DFT results

Compound	Symmetry	Case	Method	⁶⁷Zn quadrupolar coupling constant C$_Q$ [MHz]	Asymmetry of the EFG tensor	Local spin population from Voronoi analysis [electrons]	net s-electron spin within the atom's projector augmented-wave sphere [electrons]	p-orbital spin population in the atom's PAW sphere [electrons]	Integrated d spin density inside the atomic PAW sphere [electrons]
wurtzite zinc monoxide	P6$_3$mc	silicon–silver defect pair (Si$_\text{Zn}$–Ag$_\text{Zn}$), charge +2, spin 1/2, about C1 symmetry, nucleus: Zn with 4 O at 1.96 to 2.02 Å, 2.95 Å from the atom with the most spin	HSE06	9.47	0.47	0.005	-0.001	-0.001	0.007